Computed values

When PtSi [C2/m, #12] is calculated with HSE12s, the computed band gap is 0.00 eV. Measurements on PtSi (phase not stated) find a band gap of 0 eV (metallic, no gap). We ran r2SCAN on Al3Ga2Sb2As3 [Cm, #8] and found that its computed band gap is 1.19 eV. We ran HSE06 on CaNi2Si [R-3m, #166] and found that its density of states within about 0.2 eV of the Fermi level is 0.399 states/eV per atom and its mean Fermi velocity is 7.084 10⁵ m/s. When Au2Cu2TiS4 [I-42m, #121] is calculated with HISS (remark: doubtful), the hole mass (harmonic mean over directions) is 1.026 m_e. When InGaSTe [Pm, #6] (+2% biaxial strain in the (001) plane, other dimensions held) is calculated with PBEsol (remark: doubtful), the static dielectric constant is 20.3. We ran r2SCAN on CaTi2Ir2 [I4/mmm, #139] (at 2.5 GPa) and found that its change in volume is -1.747 %. We ran r2SCAN on BaSrMgWO6 [F-43m, #216] (at 7.5 GPa) and found that its volume is 12.3 Å³/atom. We ran HSE06 on Ga2PSb [Pmc21, #26] and found that its density is 4.984 g/cm³, its mean distance to the nearest neighbour is 2.444 Å, its lattice constant a is 4.085 Å, its lattice constant b is 7.082 Å, its lattice constant c is 6.730 Å and its mean distance from the Ga site to its 4 nearest neighbours is 2.514 Å. We ran BLYP on LaPtAl3 [I4mm] and found that its volume is 21.8 Å³/atom. We ran r2SCAN on TiNbCu3Al [Amm2] and found that its computed band gap is 0.00 eV. We ran r²SCAN+D3(BJ) on NiNO2F6 [Cmmm, #65] (at 1.5 GPa) and found that its magnetic moment is 0.10 μB/atom. When K2NiBr5 [I4mm, #107] is calculated with LDA (remark: doubtful: it includes the strain energy of another functional's geometry), the formation energy is -1.29 eV/atom.